First-principles data

1. Ru on S's site in free-standing monolayer 2H-WS2: rev-vdW-DF2 (remark: such values missed their lab check) donor level (+/0) above Ev 0.04 eV, donor level (+/0) below Ec 1.82 eV, position of the +1/0 defect transition level relative to E_vac -5.89 eV, acceptor level (0/-) above Ev 1.55 eV, acceptor level (0/-) below Ec 0.32 eV, position of the 0/-1 defect transition level relative to E_vac -4.38 eV
2. MgSiO3 in non-crystalline form, reaction Si-O + HF → Si-F + H-O of one molecule with one Si-O bond, one reaction site chosen for a low transition state: 1.59 Å bond, attacked Si 4-fold coordinated by O, leaving O linked to 1 Si and 2 Mg, making angles of 90° and 135° with the bond: rev-vdW-DF2 on r2SCAN+rVV10 geometries (remark: barely checked against measurements; a learned potential made the glass; other bonds change too; probably about 0.2 eV too low, to judge by coupled cluster on molecules; the search is unsure in glasses with a metal; the highest of 2 saddles; includes the molecule's move from another atom, where it may react more easily; the attacked bond doesn't fully break) ETS − E(lowest state of the molecule beside the bond) 0.78 eV
3. a-Si:H with 10 at.% H (H12Si108 model), one H2 molecule, deepest energy well in a single cell, centered 2.89 Å from the closest atom of the undisturbed matrix, with a closest contact of 2.66 Å between H and Si: PBE0-D3(BJ) on r2SCAN+rVV10 geometries (remark: not checked against measurements; a learned potential made the glass) dissolution energy (referenced to the free gas, negative if favorable) -0.09 eV
4. aqueous conversion of [Cu(C4H3O6)(H2O)3]⁻ (square pyramidal, doublet, ligand bound by 1 alcohol O and 1 carboxyl O, protonated at alcohol O) to [Cu(C4H3O6)(H2O)2]⁻ (square planar, doublet, ligand bound by 1 alcohol O and 1 carboxyl O, protonated at alcohol O), balanced by liquid water; ligand, in any protonation state: L-tartrate: PBE0-D3(BJ)/SMD//B3LYP-D4 with no outer waters (remark: not checked against measurements) ΔG° at 25 °C -4.2 kJ/mol
5. clean Cu(111) surface, reaction Hf(OiPr)4 → C12H27HfO4* + H* (by C-H scission; Hf(OiPr)4 = tetraisopropoxohafnium) at a full inhibitor layer of butanethiol (bound by BuSH → C4H9S* + ½ H2; 6.1 per nm²), cell footprint 1.48 nm², gas pressure set to 10 Pa: transition-state theory on optB88-vdW//r2SCAN+rVV10 (remark: not checked against measurements; a surface atom is drawn up, over an unknown barrier; from a constrained structure, not a true saddle; the final products' energy is unknown; with estimated vibrations) log10 of the site-normalised net rate (s⁻¹) at 150 °C, parallel reactions not considered -32.8, log10 of the site-normalised net rate (s⁻¹) at 250 °C, parallel reactions not considered -27.3, log10 of the site-normalised net rate (s⁻¹) at 350 °C, parallel reactions not considered -23.6
6. amorphous 1:3:2 indium-gallium-zinc oxide, In atom (with a share of the trapped electrons; neighbours O at 2.27, 2.31, 2.38 and 2.49 Å; nearest metal Ga at 2.88 Å; 3.28 Å from the defect) at an O vacancy holding one H (charge -1; as H on metal; the missing O was bonded to 3 Ga and 1 Zn; nearest metals Ga at 2.0 Å, Ga at 2.2 Å, Ga at 2.4 Å, Zn at 2.4 Å and Ga at 3.0 Å): HSE06 on r2SCAN geometries (remark: such values missed their lab check, which had only other elements; a learned potential made the glass; it may ionize in a larger cell; metals trap two of the electrons, and in HSE06 such forms are almost never as stable as charge +1; includes a lasting rearrangement of the glass; the sign means little, as η is near 1) ¹¹⁵In NQCC (C_Q) 167 MHz, EFG asymmetry parameter η 0.86
7. a free-standing (110) film of 2 cation layers cut from non-polar orthorhombic (Pbcn) ZrO2, indexed on a 5.0 × 5.6 × 5.2 Å cell, bare, held to its symmetry: r2SCAN+rVV10 (remark: this method missed its lab check; the Pbcn crystal isn't quite a minimum; keeps its phase only while its symmetry is held) interlayer relaxation between cation layers 1 and 2 relative to the bulk (numbered from the surface, averaged over both faces) -0.6 %
8. near-interface O vacancy in Al2O3/GaN(0001), 1.1 Å inside the amorphous Al2O3 from interface 1, where it meets the Ga face (0001) of GaN, site with bonds to 2 Al and 1 Ga: hybrid DFT (HSE06) (remark: one site in one model) net spin magnetic moment in charge state +2 0.00 μB, shortest distance between neighbouring atoms across the vacancy, Ga-Al, charge state +2 3.88 Å
9. amorphous In-Ga oxide (In:Ga = 1:2), O atom (neighbours Ga at 1.87 Å (which has 4 O), Ga at 1.91 Å (4 O), Ga at 1.98 Å (4 O); H at 2.28 Å; 2.28 Å from the defect) at interstitial H (charge 0; as H on metal; nearest metals Ga at 2.1 Å, Ga at 2.5 Å, In at 2.5 Å, Ga at 2.6 Å and Ga at 3.1 Å): DFT (r2SCAN) (remark: a learned potential made the glass; this form is never the stable one in HSE06) ¹⁷O isotropic hyperfine coupling constant -33.9 MHz, ¹⁷O hyperfine tensor eigenvalue closest to zero -21.1 MHz, ¹⁷O hyperfine principal value (intermediate in magnitude) -21.5 MHz, ¹⁷O hyperfine principal value (largest in magnitude) -59.2 MHz
10. rearranged form of bare β-Ga2O3(010), after adsorbing 14.6 H per nm², reaction H(g) → H(surface), 1.37 nm² cell: HSE06//r2SCAN+rVV10 (remark: not checked against measurements; a rebuilt layer, which a real surface needn't reach) average reaction energy from zero to this coverage -2.65 eV
11. CH3O(ads) → HCHO(ads) + H(ads) on Ni-terminated δ-Ni2Si(100) (axes b < a < c): optB88-vdW//rev-vdW-DF2 (remark: not checked against measurements) reaction energy relative to isolated adsorbed species, without coadsorbate interactions 0.72 eV
12. tetragonal (P42/nmc) phase of ZrO2 doped with Ba on 3.12% of cation sites, with 1.56% of the O sites vacant for charge compensation, epitaxially strained to the (111) plane of the polar phase at +1% biaxial strain, in its own lowest-energy orientation, single Zr31BaO63 SQS: r2SCAN+rVV10 (remark: the tetragonal cell is distorted, and is tetragonal only on average) effective coordination number (ECN) of Ba 8.1, average bond length lav of Ba 2.625 Å, effective coordination number (ECN) of Zr 6.6, average bond length lav of Zr 2.152 Å, effective coordination number (ECN) of O 3.3, average bond length lav of O 2.155 Å